Computed values

Calculations on the (10$\bar{1}$1) face of Pt$_{4}$Os (R$\bar{3}$m) (9.5 Å thick layer) with DFT-PBEsol yield a mean distance to the nearest neighbour of 2.630 Å, a distance between the film's outermost nuclei of 9.261 Å and a shortest distance between two atoms of 2.583 Å. Calculations on the (0 0 1) face of scheelite-type yttrium chromate(V) (5.6 Å thick layer) with DFT-PBEsol yield a mean distance to the nearest neighbour of 1.787 Å, a distance between the film's outermost nuclei of 4.560 Å and a shortest distance between two atoms of 1.673 Å. Calculations on the (110) surface of YVO4 (I41/amd) (10.1 Å film) with DFT-PBEsol yield a mean distance to the nearest neighbour of 1.801 Å, a distance between the film's outermost nuclei of 9.490 Å and a shortest distance between two atoms of 1.699 Å. With DFT-PBEsol, we obtain for a (010) thin film of CuCoSi$_{2}$ (thickness: approx. 11 Å, indexing: ordered cell, substitution: Au for outermost Cu) a mean distance to the nearest neighbour of 2.297 Å, a height between the outermost atoms of 10.51 Å and a distance from a replaced site to the nearest atom of the rest of the film of 2.456 Å. With DFT-PBEsol, we obtain for the (11$\bar{2}$0) face of wurtzite gallium(III) arsenide (P6$_{3}$mc) (10.0 Å thick layer) a mean distance to the nearest neighbour of 2.429 Å, a distance between the film's outermost nuclei of 8.382 Å and a shortest distance between two atoms of 2.399 Å. Calculations on the (11$\bar{2}$0) face of GaInNAs (R3m) (7.4 Å thick layer) with DFT-PBE yield a mean distance to the nearest neighbour of 2.175 Å, a distance between the film's outermost nuclei of 6.958 Å and a shortest distance between two atoms of 1.937 Å. Calculations on a nanosheet of Sn$_{2}$GeSe$_{6}$ (C2/m) (1-layer) with PBE+D3(BJ) yield a mean distance to the nearest neighbour of 2.645 Å, a height between the outermost atoms of 3.251 Å, a lattice constant a of 3.755 Å and a lattice constant b of 19.49 Å. Calculations on the (0 0 1) face of FeCo (P2/c) (5.7 Å thick layer) with DFT-PBEsol yield a mean distance to the nearest neighbour of 2.338 Å, a distance between the film's outermost nuclei of 4.437 Å and a shortest distance between two atoms of 2.281 Å. With DFT-PBEsol, we obtain for the (1 1 0) face of AlCu$_{2}$Co$_{2}$ (Imm2) (4.1 Å thick layer) a mean distance to the nearest neighbour of 2.398 Å, a distance between the film's outermost nuclei of 2.422 Å and a shortest distance between two atoms of 2.269 Å. Calculations on the (100) surface of C54 TiGe2 (Fddd) (5.1 Å film) with DFT-PBE yield a mean distance to the nearest neighbour of 2.447 Å, a distance between the film's outermost nuclei of 3.061 Å and a shortest distance between two atoms of 2.372 Å. Calculations on the (11$\bar{2}$0) face of Pb$_{2}$SSe (R$\bar{3}$m) (6.4 Å thick layer) with DFT-PBE yield a mean distance to the nearest neighbour of 2.918 Å, a distance between the film's outermost nuclei of 4.287 Å and a shortest distance between two atoms of 2.869 Å. Calculations on the (1 1 1) face of MnBe$_{3}$ (Pm$\bar{3}$m) (9.3 Å thick layer) with DFT-PBEsol yield a mean distance to the nearest neighbour of 2.196 Å, a distance between the film's outermost nuclei of 7.576 Å and a shortest distance between two atoms of 2.115 Å.